Calculated properties

Si• dangling bond, back-bonded to O, O and Ge, near the SiO2/Ge(001) interface, 1.1 Å into the amorphous SiO2 from interface 2, total charge 0, reaction: Si• + HCl → Si-Cl + H; r2SCAN (remark: one path at one site in one model; the products have a lower arrangement; not checked against measurements); energy of the reaction-path end point relative to the neutral dangling bond and HCl at infinite separation: 0.44 eV